First-principles data

KNaTiO<sub>3</sub> (C2/c), -3% uniaxial strain along [010] by GGA-PBE → mean electron mass 3.12 m_e